Simulation summary

Mn3Ir(10-10) surface (P63/mmc, no. 194), 4.5 Å thick by r²SCAN+rVV10 (remark: doubtful) → surface energy 3.39 J/m2
AlAs (Pa-3) by HSE06@PBE → calculated band gap 0.99 eV; vs measured: AlAs (zincblende, F-43m): band gap = 2.13 eV (300 K, indirect)